crystal & symmetry & system & functional & remark & result \\
\hline
β-Si3N4 (0001) surface without adsorbates & - & Cl atom (bonded to Si of the surface) of reacted SiHCl3 (split into Cl2HSi (on N and Si) and Cl (on Si)), at a coverage of 0.67/nm² & HSE06 ΔSCF on r²SCAN+rVV10 geometries & its lab check passed, but had no case like this; the surface is metastable, as it has a lower form; other products may be lower & Cl 2p3/2 binding energy (referenced to the vacuum level of the adsorbate-free surface, calibrated to one measured line) 205.02 eV \\
surface reaction CO(ads) → C(ads) + O(ads) on Si-terminated TaSi2(10-12) with 15.7 Si per nm² preadsorbed & - & A = 1.53 nm² & rev-vdW-DF2 & this method missed its lab check on clean surfaces' barriers; the layer has a lower arrangement that the search missed; the saddle has no imaginary mode on a rigid slab; the surface itself rearranges; the layer is metastable & TS energy vs. gas-phase reactant -0.32 eV; ΔΔE_TS (covered − clean, each vs. gas phase) 0.08 eV \\
SnO2 glass & - & reaction Sn-O + H2 → Sn-H + H-O of one molecule with one Sn-O bond, one representative bond, d(Sn–O) = 2.03 Å, forming ∠Sn–O–Sn = 107° and 127°, attacked Sn bound to 6 O, leaving O to 3 Sn & PBE0-D3(BJ) on r²SCAN+rVV10 geometries & a learned potential made the glass; reducing the cations instead may be far more favourable; the attacked bond doesn't fully break & calculated HOMO–LUMO gap of the transition-state cell at Γ 3.03 eV; calculated HOMO–LUMO gap of the product cell at Γ 2.90 eV \\
the aqueous oxidation of the Si-Si bond of SiH3-SiH3 (a cluster model of silicon) by H2O2 with H3O⁺ & - & 3 further explicit waters, etchant at 1 mol/L, its parts already together, one-step oxidation & ωB97M-V/SMD//B3LYP-D4 & this method missed its lab check & electronic energy of the transition state relative to the separated reactants (2 Si-O bonds form, Si-Si breaks, O-O breaks and 2 H transfers) 83.2 kJ/mol \\
zinc-blende BN & - & manganese dopant on a boron site (Mn_{B}), charge -1, spin 5/2, about Td symmetry, nucleus: B with 4 N at 1.50 to 1.59 Å, 2.6 Å from the atom with the most spin, mean of 12 alike & DD-PBE0 on HSE06 geometries & - & isotropic hyperfine parameter a for ¹¹B 2.25 MHz; A_dip(¹¹B) (A∥ = A_iso + 2A_dip) 1.26 MHz; ¹¹B nuclear quadrupole coupling eQV_zz/h -0.58 MHz; spin density integrated over the atom's Voronoi cell 0.019 electrons \\
H on PtSi(011) (b < a < c), Si-terminated and precovered with 10.1 Si adatoms/nm² & - & A = 1.58 nm² & r²SCAN+rVV10//rev-vdW-DF2 & the same calculation in rev-vdW-DF2 missed its lab check on clean surfaces & E_f [reference species: H2(g)] -0.52 eV; change in adsorbate binding energy from the clean surface (positive = weakened, negative = strengthened) 0.30 eV \\
Sn adatom on single-layer 1T-PtSe2 & - & unreacted with the surface & DFT-PBEsol & the same calculation in r2SCAN+rVV10 missed its lab check; the program warned about an electronic state & E_bind vs. free atom (> 0 if bound) 1.98 eV \\
wurtzite ZnO & - & phosphorus dopant on an oxygen site (P_{O}), total magnetic moment 1 μB for q = +2 and 0 μB for q = +1 & DFT-r2SCAN & one charge is never the lowest (negative U); the spin is unsure; this method missed its lab check & (2+/1+) CTL above the VBM 0.31 eV; (2+/1+) CTL below the CBM 0.95 eV \\
diamond (Fd-3m) with Sn on 1.56% of the C sites (2.8×10²¹ cm⁻³) & - & periodic array of neutral dopants, at the undoped r2SCAN lattice, site symmetry -43m & DFT-r2SCAN & not checked against measurements & average Sn nearest-neighbor distance 1.871 angstrom; Sn offset from the regular lattice position 0.00 angstrom; mean undoped-host bond length at the substitution site 1.541 angstrom \\
hydroxylated monoclinic HfO2(-111), with 2.3 terminal OH and 2.3 bridging OH per nm² & - & Ga atom (in GaHO; bonded to O, and to 3 O of the surface) of the adsorbed product of the step O-H* + O-Ga(OH)2* → (O)2Ga(OH)* + H2O (earlier: GaMe3 binds at O-H and loses Me as CH4, then H2O replaces the grafted group's Me with OH, releasing CH4 (twice)), coverage 0.76 per nm² & HSE06 ΔSCF on r²SCAN+rVV10 geometries & not checked against measurements; the product may have lower forms & Ga 2p3/2 binding energy shift relative to Ga bonded to 3 C in gas-phase trimethylgallium -0.09 eV \\
α-cristobalite SiO2(101) with 4.9 single silanols per nm² & - & etch step (*NH)2(*O)SiF + HF(g) + H2O(g) → (*NH)2SiF2 + *OH + H2O(g) (HF breaking the Si-O back bond, with H2O as the proton's relay; NH in place of two of the site's O neighbours), 1.63 nm² cell & transition-state theory on RPBE//r²SCAN+rVV10 & r2SCAN+rVV10 missed its lab check on barriers; a lower path may exist & log10 of the forward rate constant (s⁻¹) at 25 °C, starting from the adsorbed reactant -28.4; log10 of the forward rate constant (s⁻¹) at 250 °C, starting from the adsorbed reactant -11.5; log10 of the forward rate constant (s⁻¹) at 600 °C, starting from the adsorbed reactant -2.6 \\
tetragonal SrTiO3 & I4/mcm & Os on Ti's site, net spin 2 μB at charge 0 and 1 μB at charge -1 & DD-r²SCAN & the carrier changes its orbital on the way; depends on the cell's size; may include a distortion of the host itself; from an extrapolated curve; such barriers missed their lab check, and real ones can be far lower & classical hole-capture energy barrier from the crossing of the configuration-coordinate curves, initial charge -1 2.19 eV \\
Ni(iPr-dad)2 adsorbed on Ni/Si-terminated NiSi(111) precovered with 7.8 Ni per nm² & - & 1.54 nm² cell, iPr-dad: 1,4-diisopropyl-1,4-diazabutadiene & RPBE//rev-vdW-DF2 & the same calculation in rev-vdW-DF2 missed its lab check on clean surfaces; it binds differently on the clean surface & change in adsorbate binding energy from the clean surface (positive = weakened, negative = strengthened) -1.10 eV \\
alpha-Al2O3 & R-3c, rhombohedral & platinum interstitial (Pt_{i}), spin magnetic moments of 1 and 0 μB in charge states -1 and -2, respectively, metastable in charge state -2 & DFT-r2SCAN & one charge is never the lowest (negative U) & total mass-weighted distortion ΔQ (-1/-2) 3.79 amu^½ Å; ΔR_max between charge states -1 and -2 0.47 angstrom \\
Cu & Fm-3m, cubic & Ag randomly substituted for Cu, defect-to-lattice-site ratio 25.0:100 & r²SCAN on PBEsol geometries & - & Fermi-level DOS per atom 0.28 states/(eV atom) \\
amorphous InGaZnO4 (cooled at 3 K/ps) & - & O atom (bonded to 3 In and 1 Zn; 3.21 Å from the defect) at an O vacancy (charge 0; the missing O was bonded to 1 In, 1 Ga and 1 Zn; nearest metals Ga at 1.6 Å, Zn at 1.6 Å, In at 1.9 Å, Ga at 3.5 Å and Ga at 3.6 Å) & LAK on r²SCAN geometries & such values missed their lab check; a learned potential made the glass & ¹⁷O quadrupolar coupling constant C_Q 2.60 MHz \\